DFT results

Task: estimate the r2SCAN+D3(BJ) result for a two-dimensional structure of PdPt3Se8 in R-3m, rhombohedral (1 layer).
Answer: cleavage energy 0.39 J/m2

Task: estimate the rVV10 result for a sheet of PdF4 in Cmce (3 layers).
Answer: cleavage energy 0.34 J/m2

Task: estimate the optB88-vdW result for a sheet of SnPt2Se6 in P-31m (1 layer).
Answer: cleavage energy 0.34 J/m2

Task: estimate the rVV10 result for a two-dimensional structure of MoSe6TaW in Cm, monoclinic (1 layer).
Answer: cleavage energy 0.50 J/m2

Q: What does HSE06+D3 give for a sheet of Li2PdBr6 in P-31m (3 layers)?
A: The cleavage energy is 0.15 J/m2.

Task: estimate the r2SCAN+D3(BJ) result for a two-dimensional structure of Cl2OOs in Immm, orthorhombic (3 layers).
Answer: cleavage energy 0.30 J/m2

Q: What does PBEsol+D3(BJ) give for a two-dimensional structure of delta-gallium selenide in P63mc, hexagonal (2 layers)?
A: The cleavage energy is 0.48 J/m2.

Q: What does PET-MAD-S 1.6+D3(BJ) (machine-learned potential) give for a two-dimensional structure of TeO3 (tellurium trioxide) in C2/m, monoclinic (2 layers)?
A: The cleavage energy is 0.22 J/m2.

Task: estimate the r2SCAN+D3(BJ) result for a sheet of GeAs2 in Pbam (1 layer).
Answer: cleavage energy 0.37 J/m2

Q: What does HSE06+D3 give for a two-dimensional structure of BaSe2O5 (barium diselenite) in C2/c, monoclinic (2 layers)?
A: The cleavage energy is 0.25 J/m2.

Q: What does r2SCAN+D3(BJ) give for a two-dimensional structure of hexagonal ditungsten trinitride (2 layers)?
A: The cleavage energy is 0.63 J/m2.

Task: estimate the PET-OMat-S+D3(BJ) (machine-learned potential) result for a two-dimensional structure of ordered GaSe0.75S0.25 in Cm, monoclinic (2 layers).
Answer: cleavage energy 0.31 J/m2

Task: estimate the rVV10 result for a two-dimensional structure of F2ORe in C2/m, monoclinic (2 layers).
Answer: cleavage energy 0.34 J/m2

Task: estimate the r2SCAN+D3(BJ) result for a two-dimensional structure of SeTe2 in R3m, rhombohedral (4 layers).
Answer: cleavage energy 0.43 J/m2

Task: estimate the rVV10 result for a two-dimensional structure of SiTe (silicon monotelluride) in Cmc21, orthorhombic (3 layers).
Answer: cleavage energy 0.41 J/m2

Task: estimate the rVV10 result for a sheet of Nb2W2O11 in R-3m (1 layer).
Answer: cleavage energy 0.57 J/m2